DFT results

Compound & Symmetry & System & Method & B K-edge first inflection point (half core hole) [eV] & Photon energy of the first B 1s absorption maximum with half a core electron removed [eV] & σ_abs at the first B K-edge peak (0.5 core hole) [Mb] & Highest-intensity B K-edge XAS peak position (HCH) [eV] \\
\hline
NH4BF4 & F-43m & element: B, hole: half & r²SCAN, with half a hole & 200.10 & 202.90 & 13.312 & 202.90 \\